Simulation summary

Calculations on Pa5Co22Sn3 (P3m1) (elements: metals) with r2SCAN yield a lowest E_f (antisite pair) of -0.40 eV.
Calculations on calcium ferrite-type magnesium aluminate (Pnma) with HSE06 yield a static dielectric constant ε0 of 15. As measured, MgAl2O4 (Fd-3m) has a static permittivity of 8.2.
Calculations on Co15IrPt56 (Cm) with r2SCAN yield an elastic shear modulus of 90 GPa and a Young's modulus E of 241 GPa.
Calculations on interstitial H in Hg2CdSe3 (Cc) with r2SCAN+rVV10, against HSE06's band edges yield a ΔE_form(H_i, q = +1) at the VBM of 0.64 eV.
With RPBE, we obtain for ThPd5Cd2(031) (Pbam) (remark: perhaps lowered by a distortion) a surface energy σ of 0.7 J/m^2.
Calculations on the (110) surface of Ba2MgMoO6 (Fm-3m) (on: anion) with r2SCAN+U yield a H adsorption energy at an anion site of -0.75 eV.
Calculations on Sr-122(107) (I4/mmm) with r2SCAN yield a surface energy σ of 0.9 J/m^2.
With r2SCAN+U ΔSCF, scaled to measurement, we obtain for SrAl2S4 (Cccm) an estimated lowest 4f→5d absorption energy of Ce³⁺ of 3.20 eV.
Calculations on Y2HfO5 (P-1) with r2SCAN, of the electrons alone, at long wavelengths yield a birefringence Δn of 0.031 and a refr. index of 2.005.
Calculations on iron rhodium(001) (P4/nmm) with r2SCAN yield a work function of 4.2 eV.
With HSE06, we obtain for Hf10SnO21 (P-1) a theoretical smallest direct gap of 3.39 eV.
Calculations on interstitial Au in Zn4Ga3Al5O16 (P1) with a hydrogen-like model (on r2SCAN's band mass) (remark: a hydrogen-like estimate) yield a donor transition level below the conduction band minimum of 0.05 eV.
Calculations on beryllium diboride (P-3m1) with r2SCAN yield a formation energy from the elements of 0.1 eV atom⁻¹. In experiments on BeB2 (phase not stated), the formation enthalpy is -15.5 kcal/mol (298 K).
Calculations on Ta41Sb8Se8 (P4/mmm) with r2SCAN yield a compression modulus of 89 GPa.
With r2SCAN+U, we obtain for MnAuAlO4 (P2/c) a compression modulus of 127 GPa.
With r2SCAN, we obtain for Ba2EuZn2 (Cmcm) a volume of 38 Å³ per atom.
Calculations on CaIn2Se4 (Pnma) with the study of doping limits (r2SCAN, against HSE06's band edges) yield an upper limit of the Fermi level under n-type doping, measured down from the CBM of -0.05 eV and a lowest Fermi level attainable by p-type doping, referenced to the VBM of 0.29 eV.
Calculations on BaLu2S4 (Pnma) with r2SCAN yield a mass density of 5.91 g/cm³, a formation energy with respect to competing phases of -78 meV per atom and an atomisation energy per atom of 5.63 eV atom⁻¹. Measurements on it find a density of 5.99 g/cm³ (CaFe2O4 type, X-ray density).
Calculations on La16CoTe15 (Im-3m) with r2SCAN+rVV10 yield a theoretical Eg of 0.0 eV.
With r2SCAN, we obtain for In2(CN2)3 (C2) an elastic shear modulus of 25 GPa and a Young's modulus E of 67 GPa.
Calculations on AlTiTeSe2Cl (P-3m1) with r2SCAN+D4 yield an elastic shear modulus of 13 GPa and a Young's modulus E of 33 GPa.
With r2SCAN, we obtain for an interstitial C atom (C_i) in Ti7Ta5Pd16 (P4/mmm) an E_bind (single C interstitial) of 1.35 eV, a relaxation volume Ω_rel of an interstitial carbon atom of 7.6 Å^3 and a change in total magnetic moment of the cell on adding one C atom of 0.00 Bohr magnetons.
With r2SCAN, we obtain for Ca7Cu8NiO16(011) (Amm2) a surface energy σ of 1.1 J/m^2.
Calculations on germanium disulfide (I213) with r2SCAN+rVV10 yield a mass density of 2.55 g/cm³, a formation energy with respect to competing phases of 38 meV per atom and an atomisation energy per atom of 3.77 eV atom⁻¹. Experimentally, GeS2 (orthorhombic, Fdd2) has a density of 2.94 g/cm³ (287 K). Experimentally, GeS2 (phase not stated) has a cohesive energy of 3.63 eV per atom (heats of formation).
Calculations on AlV(P2O7)2 (P21) with HSE06 yield a theoretical smallest direct gap of 2.41 eV.
With r2SCAN, we obtain for Sc16Al5N12 (Pmma) a volume of 14 Å³ per atom.
Calculations on InAlSe2 (Pnma) with r2SCAN+rVV10 yield a volume of 27 Å³ per atom.
With r2SCAN+U, we obtain for Ca3MnFe12Ti16O48 (Fmm2) a formation energy from the elements of -2.7 eV atom⁻¹.
Calculations on SrMg2AlN3(010) (Pnnm) with r2SCAN yield a surface energy σ of 1.3 J/m^2.
With r2SCAN+U+rVV10, we obtain for SnMoO4 (P213) a volume of 16 Å³ per atom.
With HSEsol, we obtain for Ag12PbMg5Ge6Se24 (P1) a theoretical Eg of 1.4 eV.
Calculations on CsLa4Ni9ZnGe10 (Cc) with r2SCAN yield a formation energy from the elements of -0.6 eV atom⁻¹.